DFT results

We ran DFT (PBE) on ZnBa3P2S in P4/mmm, no. 123 (at 1 GPa) and found that its volume is 33.0 Å³ per atom.

When CrNaN2 in I-42d, no. 122 is calculated with DFT (PBEsol), the magnetic moment per atom is 0.17 Bohr magnetons per atom.

We ran DFT (PBE) on WSiC2 in P63mc, no. 186 ((0001) in-plane biaxial strain of -3%, no out-of-plane cell relaxation) (remark: without LO-TO splitting) and found that its highest optical phonon frequency at Γ is 845 1/cm.

When Pb5C4Ge in P3m1, no. 156 (at 3 GPa) is calculated with r2SCAN meta-GGA, the density of states within about 0.2 eV of the Fermi energy is 0.216 states/eV per atom.